DFT results

Crystal  Space group  System  Method  Remark  Result
Mg2ZnO3  Cmc2_1  -  ensemble Monte Carlo (on r²SCAN's valleys corrected by HSE06)  -  electron v_avg from x = 0 to 50 nm under an applied field of 300 kV/cm 1.74 10⁷ cm/s; electron drift velocity under an applied field of 300 kV/cm 1.81 10⁷ cm/s
Zn4SeS3  R3m  -  r²SCAN  -  bulk modulus 75 GPa
Ga4SnSb2Te  I-42m  -  AMSET without the carriers' screening of phonons (r²SCAN's bands fitted to HSE06's, with spin-orbit coupling)  -  relative contribution of polar optical phonons to hole scattering in the pure crystal at 600 K 77 %; p-type power factor anisotropy at 600 K (AMSET, best-axis peak over worst-axis value at the same doping) 1.0; maximum p-type power factor along the best axis at 600 K from AMSET 41.9 μW/(cm K²); electrical conductivity σ computed with AMSET for 10¹⁹ cm⁻³ hole doping at 600 K 249 S/cm; μp from AMSET at 600 K and 10¹⁹ holes/cm³ 155 cm²/(V s)
CdAlSbSe  R3m  -  the Wannier-Mott model (on r²SCAN's masses and permittivity)  by the Wannier-Mott model  computed exciton binding energy included in the optical gap 0.02 eV
ScNbGe  P4/nmm  -  r²SCAN  the magnetic order is undecided  maximum atomic magnetic moment μ_max 0.27 μ_B; magnetisation μ0M 0.13 T; absolute value of the spin polarization at EF 26 %; energy gain of the FM state over the most stable alternative spin configuration 5 meV per magnetic atom
PdTe5  P2/m  (001) surface  r²SCAN+rVV10  -  work function 4.6 eV
Mo3Se3Br  R-3  temperature: 300  Boltzmann equation in PET-OMat, on a structure that the potential relaxed and DFT didn't  -  average fractional linewidth Γ/ω at room temperature from the phonon BTE with an ML potential 1.20 %; wave-like tunneling fraction of κL at room temperature from the Boltzmann transport equation with a machine learning potential 2.29 %; fractional four-phonon scattering rate Γ4/Γ_tot of heat-carrying phonons at room temperature from the Boltzmann transport equation (BTE) using an ML interatomic potential 5.9 %; mean free path above which phonons carry half of the heat at room temperature (Boltzmann transport, machine-learned potential) 61.1 nm
NaSc2S3  C2/m  -  r²SCAN  -  computed VBM–CBM gap 0.0 eV
HgGa4Sb4Te  R3m  -  r²SCAN+rVV10  -  mean atomic volume 30 Å³ per atom
1T-palladium ditelluride  -  -  r²SCAN  -  root-mean-square Fermi speed ⟨v_F²⟩^(1/2) 7.82 10⁵ m/s; ωp (E ∥ a) 5.76 eV; Drude plasma frequency for E ∥ b 5.76 eV; ωp (E ∥ c) 5.26 eV
Fe2MnAl  I4/mmm  (110) surface  r²SCAN  -  work function 4.3 eV
rocksalt barium polonide  -  -  Boltzmann equation in r²SCAN  -  proportion of κL due to wave-like phonon tunnelling at room temperature (Boltzmann equation, r2SCAN) 0.71 %; lattice thermal conductivity anisotropy ratio κ_max/κ_min at room temperature (BTE, r2SCAN) 1.00; lowest directional κL at room temperature (r2SCAN, phonon BTE) 5.59 W/(m·K); mean phonon Γ/ω at room temperature (r2SCAN BTE) 1.10 %; isotropic average of the lattice thermal conductivity tensor at room temperature (Boltzmann transport, r2SCAN meta-GGA) 5.59 W/(m·K)
Cu2ZnIn2S5  Cm  (312) surface  r²SCAN  -  γ_surf 0.5 J m⁻²
CaPbTe2  P4/mmm  -  r²SCAN  -  heat of formation -1.2 eV per atom
InNb3O9  P2_1  (10-2) surface  r²SCAN  -  γ_surf 0.8 J m⁻²
In2SiO5  C2/c  -  HSE  -  computed VBM–CBM gap 3.5 eV